Q: What does r2SCAN on HSE06 geometries give for Au on a lattice site in alpha-Ge (at the measured lattice, charge 0, spin 1/2, about Cs symmetry) (remark: sensitive to the k-mesh)?
A: The net spin on all the Au atoms is 0.14 electrons and the net spin on all the Ge atoms is 0.86 electrons.